Calculated properties

DFT (r2SCAN) predicts that NiZr$_2$Si$_4$SbTe (space group Cmmm, orthorhombic) has a bulk modulus of 104 GPa.